## rhombohedral Al$_{2}$Zn$_{3}$Se$_{6}$ (R3, rhombohedral)
PBEsol results
volume per atom: 23 Å³ per atom

## Ca2SeTe (R-3m)
r2SCAN results
a-axis length: 4.348 Å
lattice constant c: 21.39 Å
mass density: 4.078 g/cm^3
mean NN distance: 3.047 Å
average distance between Te and its 6 nearest neighbours: 3.147 Å